First-principles data

Q: What does r2SCAN give for Mg3Sr2Si4 (space group No. 12)?
A: The N_4d(EF) of Sr in states/(eV·Sr atom) is 0.47 and the N_3p(EF) of Si in states/(eV·Si atom) is 0.18.

Task: estimate the r²SCAN+U result for CoSrO2Br (space group No. 63).
Answer: net spin moment 0.00 μB/atom

Task: estimate the HSE06 result for Gd2SiO5 (space group C2/c).
Answer: calculated Eg (direct) 6.30 eV
When Gd2SiO5 (monoclinic, P21/c) is measured, the band gap is 5.95 eV (single crystal).

Q: What does r2SCAN give for Ca2MgB2O6 (space group No. 166)?
A: The calculated Eg (direct) is 4.75 eV.